Simulation summary

Crystal & Space group & System & Functional & Remark & IP [eV] & lab value \\
\hline
half-Heusler HfIrSb(331) & F-43m & outermost layer Sb, subsurface Ir, from the bulk band edges & HSE06 & - & 4.60 & - \\
Si2NCl5 & P21/c & (001) surface, ending in Cl over Cl, Cl, Si and N, from the bulk band edges & r²SCAN+rVV10 & - & 7.86 & - \\
MoO$_{3}$ (molybdenum trioxide) & Pc & (10-1) facet, outermost layer half a plane of O, subsurface 2 O and Mo$_{2}$O, from the bulk band edges & r2SCAN & - & 9.11 & MoO3 (Pnma): ionisation energy = 9.5 eV \\
BaTm$_{2}$S$_{4}$(101) & Pnma & outermost layer S, subsurface S, Tm, S and S, from the bulk band edges & HSE06 & 4f levels left out & 6.75 & - \\
SrNi(SeO$_{4}$)$_{2}$(0001) & R-3 & outermost layer half a plane of Sr, subsurface O, from the bulk band edges & HSE06 & - & 6.75 & - \\
Sr$_{3}$ZnPtO$_{6}$(01-12) & R-3c & outermost layer O, subsurface Sr, from the bulk band edges & HSE06 & - & 5.91 & - \\
Ag$_{3}$Co(CN)$_{6}$ (silver hexacyanocobaltate) & P-31m & (10-10) facet, outermost layer half a plane of Ag, subsurface 2 N, from the bulk band edges & r2SCAN & - & 6.70 & - \\
Ca4MgSe5 & R-3m & (10-110) surface, ending in Ca4MgSe5 over Ca4MgSe5, from the bulk band edges & HSE06 & - & 5.18 & - \\
aeschynite-type calcium metatantalate(010) & - & outermost layer half a plane of CaO$_{2}$, subsurface O, from the bulk band edges & r2SCAN & - & 7.16 & - \\
hexagonal antiperovskite Ba$_{3}$BiN(10-11) & - & outermost layer half a plane of N, subsurface 2 Ba, from the bulk band edges & r²SCAN+rVV10 & - & 2.44 & - \\
perovskite cesium cadmium fluoride(210) & - & outermost layer half a plane of CsF, subsurface CdF$_{2}$, from the bulk band edges & r2SCAN & - & 6.56 & - \\
FeGa$_{2}$Se$_{4}$(001) & P-42m & outermost layer half a plane of Fe, subsurface 2 Se, from the bulk band edges & HSE06 & - & 6.86 & - \\
Zn$_{3}$BeTe$_{4}$(001) & I-42m & outermost layer half a plane of Zn, subsurface 2 Te, from the bulk band edges & r²SCAN+rVV10 & - & 5.13 & - \\
Ca$_{7}$NbSi$_{2}$N$_{9}$(101) & P2$_{1}$/m & outermost layer N, subsurface Ca, from the bulk band edges & r2SCAN & - & 3.67 & - \\
MnVF$_{5}$(11-2) & C2/c & outermost layer 2 F, subsurface F, from the bulk band edges & r²SCAN+U & - & 6.32 & - \\
PbZrF6 & Cmme & (111) surface, ending in half a plane of F over F, half a plane of F and Pb, from the bulk band edges & r2SCAN & - & 8.84 & - \\
La2PtO2 & I4/mmm & (001) surface, ending in half a plane of Pt over La, from the bulk band edges & r2SCAN & - & 4.91 & - \\
RuSbS & P21/c & (100) surface, ending in Sb over Ru, from the bulk band edges & HSE06 & - & 5.21 & - \\
Sr$_{2}$Cu(AsO$_{4}$)$_{2}$(310) & C2/m & outermost layer 3 O, subsurface O, from the bulk band edges & HSE06 & - & 8.16 & - \\
NiSb$_{2}$F$_{8}$(11-1) & C2/c & outermost layer half a plane of F, subsurface Sb, from the bulk band edges & HSE06 & - & 9.29 & - \\
SrLaBi$_{2}$S$_{6}$(010) & P2$_{1}$/c & outermost layer S, subsurface S (out of BiS), Bi (out of BiS) and S, from the bulk band edges & r²SCAN+rVV10 & - & 4.90 & - \\
SrLaCrO$_{4}$(100) & I4mm & outermost layer SrLaCrO$_{4}$, subsurface SrLaCrO$_{4}$, from the bulk band edges & r²SCAN+U & - & 3.45 & - \\
SrTm$_{2}$S$_{4}$(001) & Pnma & outermost layer S, subsurface S and Sr, from the bulk band edges & HSE06 & 4f levels left out & 6.37 & - \\
Ba$_{4}$Ga$_{4}$SnSe$_{12}$(100) & P-42$_{1}$c & outermost layer Se, subsurface Ga and BaSe, from the bulk band edges & HSE06 & - & 5.67 & - \\
AlTaO$_{4}$ (aluminum tantalate) & C2/m & (010) facet, outermost layer AlTaO$_{4}$, subsurface AlTaO$_{4}$, from the bulk band edges & HSE06 & - & 8.06 & - \\
CrSbSe$_{3}$ (chromium antimony triselenide) & Pnma & (101) facet, outermost layer Sb, subsurface half a plane of Se and Se, from the bulk band edges & HSE06 & - & 4.38 & - \\
MnZr(BO$_{3}$)$_{2}$(0001) & R-3 & outermost layer half a plane of Mn, subsurface BO$_{3}$, from the bulk band edges & r²SCAN+U & - & 5.01 & - \\
thortveitite-type calcium pyroarsenate(010) & - & outermost layer Ca, subsurface 2 O, from the bulk band edges & HSE06 & - & 7.12 & - \\
AgBiP$_{2}$S$_{6}$(10-1) & P-1 & outermost layer S, subsurface S, S, S and AgBi, from the bulk band edges & r²SCAN+rVV10 & - & 5.94 & - \\
tellurite (tellurium dioxide) & - & (100) facet, outermost layer Te, subsurface O, from the bulk band edges & HSE06 & - & 5.66 & - \\
NdSF & P4/nmm & (100) surface, ending in NdSF over NdSF, from the bulk band edges & HSE06 & 4f levels left out & 6.10 & - \\
RbBaPS$_{4}$(011) & Pnma & outermost layer Rb, subsurface S, from the bulk band edges & HSE06 & - & 5.10 & - \\